At the TASK on r2SCAN+rVV10 geometries level, 2H-WS2 (P63/mmc) with Te on 2.08% of the S sites (7.7×10²⁰ cm⁻³) (bulk layered crystal, periodic array of neutral dopants, at the undoped r2SCAN+rVV10 lattice, no spin-orbit coupling) (remark: not checked against measurements) shows an energy of the conduction valley at 0.25 of the way from K to H relative to the band edge in the undoped host of 0.022 eV and a shift on doping of the conduction valley located 0.25 of the way from K to H relative to the conduction band minimum of 0.061 eV.
At the r2SCAN on r2SCAN+rVV10 geometries level, 2H-WS2 (P63/mmc) substitutionally doped with hafnium to 7.7×10²⁰ cm⁻³ (4.17% of the tungsten sites) (bulk layered material, ordered neutral dopants, lattice constants fixed at pristine r2SCAN+rVV10 values, SOC neglected) (remark: not checked against measurements; its carriers just fill a band of the ordered array, and might be free in a random alloy) shows an energy of the conduction valley at 0.25 of the way from K to H relative to the band edge in the undoped host of 0.168 eV and a shift on doping of the conduction valley located 0.25 of the way from K to H relative to the conduction band minimum of 0.020 eV.
At the TASK on r2SCAN+rVV10 geometries level, 2H-WSe2 (P63/mmc) substitutionally doped with osmium to 6.7×10²⁰ cm⁻³ (4.17% of the tungsten sites) (bulk layered crystal, periodic neutral dopants, undoped r2SCAN+rVV10 lattice, site symmetry mm2, no SOC) (remark: not checked against measurements) shows an energy of the conduction valley at 0.25 of the way from K to H relative to the band edge in the undoped host of 0.096 eV, a shift on doping of the conduction valley located 0.25 of the way from K to H relative to the conduction band minimum of 0.006 eV, a depth of the K valence valley below the VBM, undoped host of 0.222 eV and a doping-induced change in the K valence valley depth beneath the valence band top of -0.032 eV.
At the r2SCAN on r2SCAN+rVV10 geometries level, 2H-MoSe2 (P63/mmc) substitutionally doped with vanadium to 6.7×10²⁰ cm⁻³ (4.17% of the molybdenum sites) (bulk layered material, ordered neutral dopants, lattice constants fixed at pristine r2SCAN+rVV10 values, SOC neglected) (remark: not checked against measurements) shows an energy of the conduction valley at 0.25 of the way from K to H relative to the band edge in the undoped host of 0.179 eV, a shift on doping of the conduction valley located 0.25 of the way from K to H relative to the conduction band minimum of -0.023 eV, a depth of the K valence valley below the VBM, undoped host of 0.323 eV and a doping-induced change in the K valence valley depth beneath the valence band top of -0.066 eV.
At the TASK on r2SCAN+rVV10 geometries level, 2H-WSe2 (P63/mmc) substitutionally doped with silicon to 6.7×10²⁰ cm⁻³ (2.08% of the selenium sites) (bulk layered material, ordered neutral dopants, lattice constants fixed at pristine r2SCAN+rVV10 values, SOC neglected) (remark: not checked against measurements) shows an energy of the conduction valley at 0.25 of the way from K to H relative to the band edge in the undoped host of 0.096 eV, a shift on doping of the conduction valley located 0.25 of the way from K to H relative to the conduction band minimum of -0.018 eV, a depth of the K valence valley below the VBM, undoped host of 0.222 eV and a doping-induced change in the K valence valley depth beneath the valence band top of -0.131 eV.
According to HSE06 on r2SCAN+rVV10 geometries, 2H-MoSe2 (P63/mmc) substitutionally doped with bromine to 6.7×10²⁰ cm⁻³ (2.08% of the selenium sites) (bulk layered material, ordered neutral dopants, lattice constants fixed at pristine r2SCAN+rVV10 values, SOC neglected) (remark: not checked against measurements; its carriers are neither clearly free nor bound) has an energy of the conduction valley at 0.25 of the way from K to H relative to the band edge in the undoped host of 0.170 eV, a shift on doping of the conduction valley located 0.25 of the way from K to H relative to the conduction band minimum of 0.070 eV, a depth of the K valence valley below the VBM, undoped host of 0.272 eV and a doping-induced change in the K valence valley depth beneath the valence band top of -0.013 eV.